Within r²SCAN+U, ZnW2O6 in Cc is found to have a zinc 3d occupation number per atom of 9.9, a barycentre of the filled part of the Zn 3d band referenced to the valence band edge Ev of -6.67 eV, a tungsten 5d occupation number per atom of 3.2, a barycentre of the filled part of the W 5d band referenced to the valence band edge Ev of -5.40 eV, an oxygen 2p occupation number per atom of 5.0 and a barycentre of the filled part of the O 2p band referenced to the valence band edge Ev of -4.92 eV.
C20H16CoN6O10 in P-1 was studied in r²SCAN+rVV10, where its cobalt 3d occupation number per atom equals 7.2, its barycentre of the filled part of the Co 3d band referenced to the valence band edge Ev equals -1.75 eV, its carbon 2p occupation number per atom equals 2.4, its barycentre of the filled part of the C 2p band referenced to the valence band edge Ev equals -6.15 eV, its oxygen 2p occupation number per atom equals 4.7 and its barycentre of the filled part of the O 2p band referenced to the valence band edge Ev equals -4.78 eV.
Within r²SCAN+U, MnInTeO6 in Pc is found to have a tellurium 5s occupation number per atom of 0.7, a barycentre of the filled part of the Te 5s band referenced to the valence band edge Ev of -10.42 eV, a tellurium 5p occupation number per atom of 1.2, a barycentre of the filled part of the Te 5p band referenced to the valence band edge Ev of -6.32 eV, an oxygen 2p occupation number per atom of 5.0 and a barycentre of the filled part of the O 2p band referenced to the valence band edge Ev of -3.42 eV.
Zr3Ir2PdZnAl2 in Amm2 was studied in r²SCAN, where its zinc 3d occupation number per atom equals 9.9, its Zn 3d-band center vs. EF (occupied states) equals -7.23 eV, its aluminum 3p occupation number per atom equals 2.3 and its Al 3p-band center vs. EF (occupied states) equals -3.06 eV.
CaCu3O(PO4)3 in P21/m was studied in r²SCAN, where its copper 3d occupation number per atom equals 8.9, its barycentre of the filled part of the Cu 3d band referenced to the valence band edge Ev equals -3.51 eV, its phosphorus 3p occupation number per atom equals 1.0, its barycentre of the filled part of the P 3p band referenced to the valence band edge Ev equals -5.49 eV, its oxygen 2p occupation number per atom equals 5.0 and its barycentre of the filled part of the O 2p band referenced to the valence band edge Ev equals -3.33 eV.
Within r²SCAN, Ca5CuGa4 in P4/mmm is found to have a copper 3d occupation number per atom of 9.9, a Cu 3d-band center vs. EF (occupied states) of -2.60 eV, a gallium 4s occupation number per atom of 1.6, a Ga 4s-band center vs. EF (occupied states) of -5.87 eV, a gallium 4p occupation number per atom of 2.7 and a Ga 4p-band center vs. EF (occupied states) of -1.49 eV.
Within r²SCAN, orthorhombic calcium metatantalate is found to have a tantalum 5d occupation number per atom of 2.3, a barycentre of the filled part of the Ta 5d band referenced to the valence band edge Ev of -3.43 eV, an oxygen 2p occupation number per atom of 5.0 and a barycentre of the filled part of the O 2p band referenced to the valence band edge Ev of -1.99 eV.
C12H8CuN4O2 in P-1 was studied in r²SCAN+rVV10, where its copper 3d occupation number per atom equals 9.3, its barycentre of the filled part of the Cu 3d band referenced to the valence band edge Ev equals -2.23 eV, its carbon 2p occupation number per atom equals 2.5, its barycentre of the filled part of the C 2p band referenced to the valence band edge Ev equals -5.42 eV, its oxygen 2p occupation number per atom equals 4.6 and its barycentre of the filled part of the O 2p band referenced to the valence band edge Ev equals -4.70 eV.
Within r²SCAN+U, ZnVP2O7 in P-1 is found to have an oxygen 2p occupation number per atom of 4.9 and a barycentre of the filled part of the O 2p band referenced to the valence band edge Ev of -5.88 eV.
KCd2GaO4 in I-42m was studied in r²SCAN, where its gallium 4p occupation number per atom equals 0.8, its barycentre of the filled part of the Ga 4p band referenced to the valence band edge Ev equals -2.83 eV, its oxygen 2p occupation number per atom equals 5.2 and its barycentre of the filled part of the O 2p band referenced to the valence band edge Ev equals -1.70 eV.
Within r²SCAN, Na2BiSbS4 in P2/m is found to have a bismuth 6s occupation number per atom of 2.0, a barycentre of the filled part of the Bi 6s band referenced to the valence band edge Ev of -9.97 eV, a bismuth 6p occupation number per atom of 2.1, an antimony 5s occupation number per atom of 2.0, a barycentre of the filled part of the Sb 5s band referenced to the valence band edge Ev of -7.72 eV and an antimony 5p occupation number per atom of 2.2.
RbMg4Bi2As in P4/mmm was studied in r²SCAN+rVV10, where its rubidium 4p occupation number per atom equals 6.0, its barycentre of the filled part of the Rb 4p band referenced to the valence band edge Ev equals -11.71 eV, its bismuth 6s occupation number per atom equals 1.9, its barycentre of the filled part of the Bi 6s band referenced to the valence band edge Ev equals -10.13 eV, its bismuth 6p occupation number per atom equals 4.7 and its barycentre of the filled part of the Bi 6p band referenced to the valence band edge Ev equals -1.45 eV.